| Compound | Symmetry | System | Functional | Remark | Result |
|---|---|---|---|---|---|
| Ga3AlP4 | P-43m | K on Ga's site, an ordered alloy | r2SCAN | this charge state isn't settled | Bader charge of the K atom (defect charge +1) 0.75 e |
| AlH(CH3)2Cl* → AlH(CH3)2* + Cl* on Al/Cu-terminated θ-CuAl2(101) | - | - | RPBE//rev-vdW-DF2 | this method puts whole depositions too far uphill; a bond is so stretched that an adsorbate may be little more than its pieces | reaction energy (each species adsorbed separately) 0.02 eV |
| In_Ru in a-Ru37Ta37N26 | - | averaged over sites | PBEsol on r²SCAN geometries | not checked against measurements; a learned potential made the glass; only 1 site gave a value; sites were chosen for an easy hop of the host's atom | binding energy to a neighbouring Ru vacancy (positive if they attract) -0.32 eV |
| Mo(110) with no preadsorbed species | - | band of the C-C stretch of CH bonded to two C and two Mo (mixed with the bend of CH bonded to two C and three Mo; bend of CH bonded to two C and two Mo; one mode per cell) at the reacting site after the step Pt(MeCp)Me3 → Pt(MeCp)Me2* + Me*, 1.1 nm² per periodic cell | rev-vdW-DF2 | other bonds also changed, which the equation doesn't show; the product may have lower forms | mean length of the stretching bonds 1.530 Å |
| metal–ferroelectric–metal stack (P4mm PbZr0.5Ti0.5O3 (001) film, NiAl (001) electrodes with Ni termination, short-circuited) | - | 16 cation planes thick, ending in (Zr,Ti)O2 below and PbO above, ordered alloy, CsCl-type NiAl strained to fit the film, abrupt single-domain model | r²SCAN+rVV10 | not checked against measurements; carriers spilled into the film in r2SCAN+rVV10, so barriers and fields reflect a pinned band edge, not the interface | difference between the polarities in the two interfaces' mean electron barrier (polarized up minus down) 0.30 eV; voltage on the top electrode that makes both polarities equally stable (to first order) 0.48 V |
| hexagonal La2O3 | P-3m1 | Y on La's site next to interstitial O, charge -1, spin 1/2, about Cs symmetry, nucleus: La with 7 O at 2.35 to 2.73 Å, 3.93 Å from the atom with the most spin | HSE06 | this charge is never the stable one; the isotropic part lacks core polarization | principal ¹³⁹La hyperfine value (smallest in size) 12.3 MHz; principal ¹³⁹La hyperfine value (middle in size) 12.8 MHz; principal ¹³⁹La hyperfine value (largest in size) 44.1 MHz |
| W on Hf's site near the interface of monoclinic HfO2(001) on amorphous SiO2 | - | 1.1 Å into the monoclinic HfO2 from interface 2, at a site bonded to 7 O | HSE06 | one site in one model; one charge is only metastable; includes a wider rearrangement of the stack; this method missed its lab check | transition level above valence band of monoclinic HfO2 (-2/-3) 5.74 eV; transition level below conduction band of monoclinic HfO2 (-2/-3) -0.06 eV; transition level above valence band of amorphous SiO2 (-2/-3) 6.35 eV; transition level below conduction band of amorphous SiO2 (-2/-3) 1.12 eV |
| Al-doped wurtzite CdS (P6₃mc) with Al on 1.39% of the Cd sites (2.8×10²⁰ cm⁻³) | - | neutral dopant repeated periodically, cell clamped at the dopant-free r2SCAN+rVV10 lattice, SO coupling ignored | TASK on r²SCAN geometries | the same calculation in HSE06 missed its lab check | rise of the absorption edge (undoped host with as many electrons in rigid bands) 0.664 eV; optical effective mass (undoped host with as many electrons in rigid bands) 0.332 m_e; unscreened plasma energy (undoped host with as many electrons in rigid bands) 1.07 eV |
| bare (111)-oriented nickel surface | - | ordered monolayer of the thiol C11H24OS (R-SH → RS* + ½ H2, R = 11-hydroxyundecyl), 5.5 molecules per square nanometre, with 2 in the computational cell | optB88-vdW on rev-vdW-DF2 geometries | not checked against measurements; noisy by about 0.05 eV | work function of the uncoated surface 5.39 eV |
| antipolar Pbca polymorph of ZrO2 containing 6.25% aluminum in its cation sublattice and 3.12% chlorine in its anion sublattice | - | zero stress, one Zr30Al2O62Cl2 special quasirandom structure (SQS) | LDA | not checked against measurements | energy relative to the polar Pca21 phase 4.3 meV per formula unit |
| Ir(C2H4)Cp adsorbed on Ir(211) precovered with 4.4 CO per nm² | - | slab cell with a surface area of 1.82 nm² | rev-vdW-DF2 | - | shortest bond from adsorbate Ir to surface Ir 2.60 Å; shortest bond from adsorbate C to surface Ir 2.07 Å; longest Ir-C bond length within the adsorbate 2.17 Å; longest C-C bond length within the adsorbate 1.52 Å |
| SiO2 | - | PKA on the Si sublattice, α-quartz lattice, CN = 4 (O), N_atoms = 180, T = 0 K, angle of recoil to [11-20] ≈ 3°, to an outward bond vector = 56°, impact parameter b = 0.3 Å for Si at 4.9 Å along the recoil direction | r²SCAN molecular dynamics | this method missed its lab check in oxides; may depend on what counts as a vacant site | threshold displacement energy (for a Frenkel pair, not necessarily of the struck atom) 41.0 eV |
| GaN | - | vacancy–Sc complex (V_Ga–Sc_Ga), charge -1, spin 1, about Cs symmetry, nucleus: Ga with 4 N at 1.85 to 1.98 Å, 3.31 Å from the atom with the most spin, mean of 2 alike | r²SCAN on HSE06 geometries | the isotropic part lacks core polarization; in a test radical the isotropic part was over 25% off the all-electron value | isotropic ⁶⁹Ga hyperfine coupling a -9.19 MHz; axial ⁶⁹Ga hyperfine coupling b (A∥ = a + 2b) -0.28 MHz |
| amorphous In-Ga-Zn oxide (In:Ga:Zn = 4:1:1) | - | In atom (bonded to 5 O; to 6 O without the defect; 2.70 Å from the defect) at an O vacancy holding one H (charge -1; as H on metal; the missing O was bonded to 4 In; nearest metals In at 1.9 Å, In at 1.9 Å, In at 2.2 Å, In at 2.7 Å and In at 3.9 Å) | LAK on r²SCAN geometries | such values missed their lab check, which had only other elements; a learned potential made the glass; it may ionize in a larger cell; metals trap two of the electrons, and in HSE06 such forms are almost never as stable as charge +1 | quadrupole coupling C_Q of ¹¹⁵In -185 MHz |
| gaseous NbCl4(SMe) | - | name: tetrachloro(methanethiolato)niobium | binary-encounter-Bethe (BEB) theory on G0W0 levels//ωB97X-D3(BJ) | not checked against measurements | total electron-impact ionization cross section at 10 eV 0.00766 Å²; total electron-impact ionization cross section at 12 eV 0.737 Å²; total electron-impact ionization cross section at 15 eV 4.04 Å²; total electron-impact ionization cross section at 20 eV 10.4 Å²; total electron-impact ionization cross section at 30 eV 18.5 Å²; total electron-impact ionization cross section at 50 eV 24.5 Å² |
| CrF3 (bulk) | R-3c | etch reaction CrF3(s) + 2 HNMe2(g) → CrF(NMe2)2(g) + 2 HF(g) | rev-vdW-DF2//r²SCAN+rVV10 | only r2SCAN+rVV10 has a lab check's verdict | overall reaction energy per atom removed 3.45 eV |